According to r2SCAN+rVV10, a surface Mo atom (bonded to O and 10 Mo, and to Cl of the adsorbate; 1.1 Å below the adsorbate-free surface's top heavy atom; one of 2 alike) beside reacted SiCl4 (split into Cl3Si (on O) and Cl (on Mo)) on half-monolayer (2×1) phase of O in triply coordinated sites on Mo(110) (coverage 0.89 per nm²) (remark: other products may be lower) has a bond length Mo-O of 2.07 Å, a shortest bond length Mo-Mo of 2.61 Å, a longest bond length Mo-Mo of 3.23 Å and a bond length Mo-Cl (to the adsorbate) of 2.63 Å.